HSE06 predicts that an N atom (bonded to 1 H at 1.01 Å and 2 Si at 1.67 to 1.72 Å; 5.7 Å from the defect's centre; 1.5 Å into the amorphous Si3N4 from the interface) at an N vacancy (charge 0; spin moment 1 μB; 1.2 Å into the amorphous Si3N4 from the interface) in a stack of Si3N4 on Si(111) (remark: one small model of the interface) has an intrinsic-atomic-orbital (IAO) charge of N (ground state) of -1.04 e. HSE06 gives an added N atom (bonded to 1 O at 1.22 Å, 1 Zn at 2.00 Å and 1 Ga at 2.17 Å; 0.7 Å into the amorphous InGa3Zn2O8 from the interface) at N on O's site with added H (charge +4; spin moment 2 μB; 0.4 Å into the amorphous InGa3Zn2O8 from the interface) in a stack of amorphous Al2O3 on amorphous InGa3Zn2O8 (remark: one small model of the interface; includes a wider rearrangement of the stack; an unsure alignment) an intrinsic-atomic-orbital (IAO) charge of N (ground state) of -0.34 e.